Computed values

Within transition-state theory on HSE06-D3(BJ)//r2SCAN+rVV10, the etch step (*O)ZrF3 + HCl(g) → *OH + ZrClF3(g) (HCl breaking the last Zr-O back bond; once the site has reacted with 2 HF; Zr in place of the reacting Si atom; the site also has a dative bond to *OH) on α-cristobalite SiO₂ cut along the (101) plane and hydroxylated to 4.9 Q³ Si–OH groups per nm² (computational cell spanning 1.63 nm² in the surface plane) (remark: r2SCAN+rVV10 missed its lab check on barriers; the products lie above the transition state) is found to have a common logarithm of the rate in s⁻¹ per empty site for crossing the barrier from the gas at 1 Torr and 25 °C of -1.9, a common logarithm of the rate in s⁻¹ per empty site for crossing the barrier from the gas at 1 Torr and 250 °C of -0.2, a common logarithm of the rate in s⁻¹ per empty site for crossing the barrier from the gas at 1 Torr and 600 °C of 0.7, a base-10 logarithm of the first-order rate constant in s⁻¹ for reaction of the adsorbed reactant at 25 °C of 4.3 and a base-10 logarithm of the first-order rate constant in s⁻¹ for reaction of the adsorbed reactant at 250 °C of 7.6.